{"compound": "c-boron nitride", "system": "Li in an interstitial position (Li(i))", "method": "r2SCAN with HSE06 band edges + a hydrogenic model with r2SCAN's band mass", "remark": "a lower state may be missing; the host's gap may be too narrow", "(0/+) thermodynamic transition level above the valence band edge [eV]": 5.68, "(0/+) thermodynamic transition level below the conduction band edge [eV]": 0.11}
{"compound": "amorphous 1:1:4 indium-gallium-zinc oxide", "system": "In atom (bonded to 4 O; 3.43 Å from the defect) at an O vacancy (charge 0; the missing O was bonded to 4 Zn; nearest metals Zn at 1.7 Å, Zn at 1.8 Å, Zn at 2.0 Å, Zn at 2.1 Å and Zn at 2.8 Å)", "method": "r2SCAN", "remark": "not checked against measurements; a learned potential made the glass; with the core hole its sign may differ", "In 1s binding energy shift in the initial-state approximation, relative to the In mean in the pristine film [eV]": -0.02, "initial-state indium 1s core-electron binding energy minus that of the same atom without the defect [eV]": 0.01}
{"compound": "amorphous InGaZnO4", "system": "O atom (bonded to 2 In and 1 Ga; 3.68 Å from the defect) at interstitial H (charge +1; as a hydroxyl; nearest metals Zn at 2.4 Å, In at 2.7 Å, In at 2.9 Å, Zn at 2.9 Å and In at 2.9 Å)", "method": "r2SCAN", "remark": "such values missed their lab check; a learned potential made the glass; includes a lasting rearrangement of the glass", "¹⁷O quadrupolar coupling constant C_Q [MHz]": 4.93, "EFG tensor asymmetry": 0.33}
{"compound": "the reaction AlHCl* → AlH* + Cl* on Mo(110)", "method": "harmonic transition-state theory on r2SCAN+rVV10//rev-vdW-DF2", "remark": "the same calculation in rev-vdW-DF2 missed its lab check on barriers; further bonds break past the saddle", "200 °C forward rate constant, log10(k/s⁻¹)": 7.6, "300 °C forward rate constant, log10(k/s⁻¹)": 8.3, "400 °C forward rate constant, log10(k/s⁻¹)": 8.9, "base-10 logarithm of the per-site reverse rate constant in s⁻¹ at 300 °C and unit coverages": 7.6}
{"compound": "amorphous Al2O3 with 7.2 OH per nm²", "system": "reaction C4H12NSi* + H2O → C4H13NOSi + H* at a full inhibitor layer of bis(dimethylamino)dimethylsilane (bound by SiMe2(NMe2)2 + H* → SiC4H12N* + C2H7N; 1.8 per nm²), 1.11 nm² cell", "method": "HSE06-D3(BJ)//r2SCAN+rVV10", "remark": "r2SCAN+rVV10 missed its lab check on layers' densities and losses; a higher saddle may lie on the way; one patch of a glass that a learned potential made; the slab has a lower form", "activation energy Ea referenced to the adsorbed state [eV]": 1.95, "TS energy relative to separated reactants [eV]": 1.22}
{"compound": "amorphous Ga2O3", "system": "O atom (neighbours Ga at 1.90 Å (which has 5 O), Ga at 2.00 Å (5 O), Ga at 2.09 Å (5 O), Ga at 2.16 Å (4 O); 2.52 Å from the defect) at an O vacancy holding one H (charge 0; as H on metal; the missing O was bonded to 3 Ga; nearest metals Ga at 1.9 Å, Ga at 2.0 Å, Ga at 2.4 Å, Ga at 3.4 Å and Ga at 3.6 Å)", "method": "LAK on r2SCAN geometries", "remark": "not checked against measurements; a learned potential made the glass; it may ionize in a larger cell; this form is never the stable one in HSE06", "Fermi contact coupling A_iso of ¹⁷O [MHz]": -76.9, "principal ¹⁷O hyperfine coupling constant of smallest magnitude [MHz]": -68.6, "principal ¹⁷O hyperfine coupling constant of intermediate magnitude [MHz]": -68.7, "principal value of A(¹⁷O) with the largest magnitude [MHz]": -93.5}
{"compound": "wurtzite-structure ZnO with 4.17% of its cation sites occupied by Cd", "system": "stress-free, one quasi-random Zn46Cd2O48 cell", "method": "r2SCAN+rVV10", "remark": "the same calculation in HSE06 missed its lab check", "computed electronic band gap (counting any defect levels) [eV]": 1.12}
{"compound": "monoclinic (P21/c) ZrO2 with Si on 12.5% of the cation sites, with the dopants clustered on neighbouring sites", "system": "stress-free, Zr28Si4O64 cell", "method": "r2SCAN+rVV10", "remark": "not checked against measurements; the monoclinic phase is strongly distorted", "bulk modulus (Voigt–Reuss–Hill average) [GPa]": 173, "shear modulus (Voigt–Reuss–Hill average) [GPa]": 80}
{"compound": "(210)-cut slab of B1-MgO (Fm-3m) with 19 cationic layers and vacuum on both sides", "system": "bare", "method": "r2SCAN+rVV10", "remark": "not checked against measurements", "bond length averaged over cation layer 7 as counted from each of the two surfaces [angstrom]": 2.096, "bond length averaged over cation layer 8 as counted from each of the two surfaces [angstrom]": 2.094, "bond length averaged over cation layer 9 as counted from each of the two surfaces [angstrom]": 2.093, "bond length averaged over cation layer 10 as counted from each of the two surfaces [angstrom]": 2.094}
{"compound": "carborundum", "space_group": "P63mc", "system": "4H polytype, in compression along [0001], other stresses relaxed", "method": "r2SCAN", "lateral strain in the [2-1-10] direction at 21.5% axial compression [%]": 4.9, "lateral strain in the [2-1-10] direction at 22% axial compression [%]": 5.1}
{"compound": "amorphous 3:1:1 indium-gallium-zinc oxide", "system": "In atom (bonded to 6 O; 3.13 Å from the defect) at an O vacancy holding two H (charge +2; as one H on metal and a hydroxyl; the missing O was bonded to 1 In and 3 Zn; nearest metals In at 2.0 Å, Zn at 2.1 Å, Zn at 2.3 Å, Zn at 2.8 Å and Zn at 3.1 Å)", "method": "LAK on r2SCAN geometries", "remark": "such values missed their lab check, which had only other elements; a learned potential made the glass", "quadrupole coupling constant C_Q of ¹¹⁵In [MHz]": 238}
{"compound": "single Al atom on unsupported 1H-phase WSe2 monolayer with a W vacancy and three of the Se atoms bonded to it also missing, cut from the upper face", "method": "RPBE on r2SCAN+rVV10 geometries", "remark": "not checked against measurements; leaving the opening costs more", "permeation barrier across the sheet, referenced to the lowest-energy site [eV]": 1.64}